First-principles data

* clean Cu(111), inhibitor layer of iodoethane (bound by EtI → C2H5* + I*), 1.48 nm² supercell, coverage of 0.7 molecules/nm²: r²SCAN+rVV10 mean length of the C-Cu bonds to the surface 2.25 Å, mean Bader charge of a molecule's largest adsorbed fragment -0.32 e, change in the cell's dipole moment from the uninhibited surface (positive if its positive end points outward) 0.29 e Å